Simulation summary

Measurements on Sc2S3 (Fddd) find a formation enthalpy of -1171.5 kJ/mol (298 K) and a cohesive energy of 5.71 eV per atom (heats of formation). the RPA on formation and cohesion (on r2SCAN's orbitals) gives Sc2S3 (space group R-3c) a RPA-calculated E_form of -2.15 eV atom⁻¹ and a RPA cohesive energy of 5.36 eV atom⁻¹.
the RPA on formation and cohesion (on r2SCAN's orbitals) predicts that CaCu2P2 (space group I4/mmm) has a RPA-calculated E_form of -0.59 eV atom⁻¹ and a RPA cohesive energy of 3.54 eV atom⁻¹.
the RPA on formation and cohesion (on r2SCAN's orbitals) predicts that HgP (space group C2/m) has a RPA-calculated E_form of 0.12 eV atom⁻¹ and a RPA cohesive energy of 1.75 eV atom⁻¹.
the RPA on formation and cohesion (on r2SCAN's orbitals) predicts that LaPt2 (space group Cmmm) has a RPA-calculated E_form of -0.93 eV atom⁻¹.
the RPA on formation and cohesion (on r2SCAN's orbitals) gives CoNiGa2 (space group Fm-3m) (remark: from ferromagnetic hcp Co) a RPA-calculated E_form of -0.253 eV atom⁻¹.
the RPA on formation and cohesion (on r2SCAN's orbitals) gives Ti3AlC4 (space group Pm-3m) (remark: from hcp Ti) a RPA-calculated E_form of -0.512 eV atom⁻¹.
the RPA on formation and cohesion (on r2SCAN's orbitals) gives ScBr2Cl (space group C2/m) a RPA-calculated E_form of -2.09 eV atom⁻¹ and a RPA cohesive energy of 3.95 eV atom⁻¹.
the RPA on formation and cohesion (on r2SCAN's orbitals) gives MgZn3S4 (space group P-43m) a RPA-calculated E_form of -1.183 eV atom⁻¹ and a RPA cohesive energy of 3.14 eV atom⁻¹.
the RPA on formation and cohesion (on r2SCAN's orbitals) gives Sr2Sn3O8 (space group P63mc) (remark: from white Sn) a RPA-calculated E_form of -2.288 eV atom⁻¹.
the RPA on formation and cohesion (on r2SCAN's orbitals) predicts that MnFe2Ga3 (space group Cmmm) (remark: from α-Mn) has a RPA-calculated E_form of -0.189 eV atom⁻¹.
the RPA on formation and cohesion (on r2SCAN's orbitals) gives SrSn3 (space group I4/mmm) (remark: from white Sn) a RPA-calculated E_form of -0.458 eV atom⁻¹.
the RPA on formation and cohesion (on r2SCAN's orbitals) predicts that RhSn (space group P213) (remark: from white Sn) has a RPA-calculated E_form of -0.56 eV atom⁻¹.
the RPA on formation and cohesion (on r2SCAN's orbitals) gives AlTiN2 (space group P4/mmm) (remark: from hcp Ti) a RPA-calculated E_form of -1.43 eV atom⁻¹.
the RPA on formation and cohesion (on r2SCAN's orbitals) predicts that double perovskite barium magnesium tungstate (space group Fm-3m) has a RPA-calculated E_form of -3.00 eV atom⁻¹ and a RPA cohesive energy of 5.81 eV atom⁻¹.
the RPA on formation and cohesion (on r2SCAN's orbitals) predicts that Sc5AsSe4 (space group Immm) (remark: from grey As) has a RPA-calculated E_form of -1.72 eV atom⁻¹.
the RPA on formation and cohesion (on r2SCAN's orbitals) predicts that LaPt2Si2 (space group P4/nmm) has a RPA-calculated E_form of -1.09 eV atom⁻¹.